DFT results

We ran r2SCAN+D3(BJ)-ATM on ordered In0.25Ga0.75Te0.25Se0.25S0.5 [P3m1] (remark: doubtful: the cell and its end members may not have kept one structure) and found that its ΔE_mix vs. P3m1 In4TeSeS2 and P3m1 Ga4TeSeS2 is 3.830 meV/atom.

When ordered In0.625Ga0.375Te0.25Se0.25S0.5 [P3m1] is calculated with PBE+D3(BJ) (remark: doubtful: the cell and its end members may not have kept one structure), the ΔE_mix vs. P3m1 In4TeSeS2 and P3m1 Ga4TeSeS2 is 15.12 meV/atom.